Computed values

At the rev-vdW-DF2 level, HBr* → Br* + H* on Al-terminated Al3Ti(110) with 8.6 Br/nm² preadsorbed (periodic surface cell of 1.4 square nanometres) (remark: the layer has a lower arrangement that the search missed; the surface itself rearranges; counts from the reactant's rearranged layer; may include a further rebuilding of the surface) shows a Br-H bond length in the transition state (breaking bond) of 1.59 Å, a ν_imag of the transition state (magnitude, slab frozen) of 81 cm^-1, a net QTAIM charge on the adsorbate in the transition state of -0.33 e and a ZPE(TS) − ZPE(reactant state) of -0.05 eV.